Computed values

We ran DFT (PBEsol) on rhombohedral YLaGeSe [R3m] (remark: doubtful) and found that its phonon-induced electrical resistivity parallel to the basal plane at room temperature is 48.14 micro-ohm cm, its phonon-induced electrical resistivity in the c direction at room temperature is 67.31 micro-ohm cm, its EPC constant λ is 0.161 and its electronic mean free path ℓ at room temperature is 10.63 nm. We ran r2SCAN+rVV10 on Lu2ZrO5 [C2/c] (remark: doubtful) and found that its direction-averaged hole mass mh (harmonic mean) is 2.299 m_0. When tetragonal RhLaP [I41md] is calculated with DFT (PBEsol), the bulk resistivity at room temperature is 82 micro-ohm cm. When SnBrI [C2/m] is calculated with vdW-DF, the calculated bandgap energy is 2.0 eV. When TiZrSSe3 [P3m1] (on the lattice of TiPtSSe3) is calculated with rVV10, the calculated bandgap energy is 0.0 eV. We ran DFT-LDA on tetragonal Ni2YCa [P4/mmm] (keeping the CaYPt2 lattice) and found that its DOS near EF (about ±0.2 eV) is 0.616 states/eV per atom and its average electron speed at the Fermi level is 4.286 10⁵ m/s. We ran DD-PBE0 on triclinic PtS2Cl6 [P-1] (at p = 8 GPa) and found that its calculated bandgap energy is 2.9 eV. We ran PET-OMat-S (machine-learned potential) on Zr2Ir3Al2 [R-3m] and found that its VRH shear modulus G is 48.68 GPa, its Hill Young's modulus EH is 133.1 GPa, its c11 is 263.5 GPa, its c12 is 130.5 GPa, its c13 is 119.0 GPa and its c33 is 243.9 GPa. When trigonal MgCa2Se3 [P-3m1] (keeping the Ca2MgS3 lattice) is calculated with r2SCAN meta-GGA (remark: without LO-TO splitting), the highest optical phonon frequency at Γ is 329 cm^-1. When TaTi3Si4 [Pm] is calculated with SevenNet-l3i5 (machine-learned potential), the VRH shear modulus G is 83.80 GPa, the Hill Young's modulus EH is 214.3 GPa, the polycrystalline Poisson's ratio ν (Hill average) is 0.279, the longitudinal sound speed in the polycrystalline material is 6.719 km s⁻¹, the transverse sound velocity vt of the polycrystalline aggregate is 3.723 km s⁻¹ and the Debye temperature derived from elastic moduli is 500.7 K. When InGa6As5Sb2 [Imm2] (+2% biaxial strain in the (001) plane) is calculated with DFT (PBEsol), the lowest zone-center optical phonon frequency (negative if imaginary) is 34.47 cm^-1. We ran r2SCAN meta-GGA on orthorhombic ordered Ba0.25Sr0.75Te [Cmmm] and found that its direction-averaged hole mass mh (harmonic mean) is 0.395 m_0. When orthorhombic ordered Mg0.25Zn0.75O [Cmmm] (uniaxial strain ε = -2.4% along [100]) is calculated with DFT (PBEsol), the lowest zone-center optical phonon frequency (negative if imaginary) is 136.8 cm^-1, the lattice thermal conductivity (κxx + κyy + κzz)/3 at room temperature is 9.172 W/m-K and the Tr(κL)/3 at room temperature with zero isotopic mass variance is 9.276 W/m-K. We ran HSE06 hybrid DFT on monoclinic CuLi5O4 [C2/m] (-1% (100) biaxial strain) and found that its calculated bandgap energy is 2.8 eV. We ran Hartree-Fock on trigonal Nb2Li2Se3S [P3m1] (uniaxial strain ε = -3% along [11-20]) and found that its calculated bandgap energy is 5.6 eV. When tetragonal ScSr2SbO6 [I4/m] is calculated with DFT (PBEsol), the electron band mass is 0.60 m_0.